Simulation summary

We ran binary-encounter-Bethe (BEB) theory on Hartree-Fock orbitals with an ωB97M-V threshold on gaseous TaCl3(OiPr) (name: trichloro(isopropoxo)tantalum) (remark: not checked against measurements; Hartree-Fock's electronic state may differ from DFT's) and found that its total ionisation cross section σ_ion for 50 eV electrons is 20.2 Å², its total ionisation cross section σ_ion for 70 eV electrons is 21.6 Å², its total ionisation cross section σ_ion for 100 eV electrons is 21.2 Å², its total ionisation cross section σ_ion for 200 eV electrons is 16.9 Å², its total ionisation cross section σ_ion for 500 eV electrons is 9.97 Å² and its total ionisation cross section σ_ion for 1000 eV electrons is 6.05 Å². When a stack of two identically oriented BN monolayers gliding from the Ab Bc to the Ab Ca arrangement (under a vertical pressure of 8 GPa, sites lettered from the bottom, anions in capitals) is calculated with r2SCAN+rVV10 (remark: not checked against measurements), the in-plane lattice parameter a constrained to the monolayer value is 2.498 Å, the change in the electrostatic potential step (top vacuum minus bottom vacuum) is -577.8 mV, the switchable 2D sheet polarization (half the size of the change in dipole per area normal to the plane) is 2.558 pC/m, the barrier to relative in-plane translation of the layers is 13.64 meV per unit cell, the interlayer sliding barrier per unit area is 2.523 meV/Å² and the interlayer shear strength is 869 MPa. When Mg-doped Σ3 (112)[1-10] symmetric tilt grain boundary of fcc Rh (one solute atom per 0.71 nm²) is calculated with r2SCAN (remark: only its sign was checked against measurements), the free-surface minus interface segregation energy per solute atom (Rice-Wang, negative = embrittling), with the most stable site on either fracture surface is -0.76 eV and the ΔW_sep (solute at its lowest-energy fracture-surface site) is -0.17 J m-2. We ran r2SCAN with semicore states on an O atom (bonded to 1 Ga and 3 Zn at 1.85 to 2.11 Å) in amorphous In-Ga-Zn-O (In:Ga:Zn = 3:1:2) (defect-free, quenched sample 6) (remark: such values missed their lab check; a learned potential made the glass) and found that its C_Q(¹⁷O) is -3.28 MHz.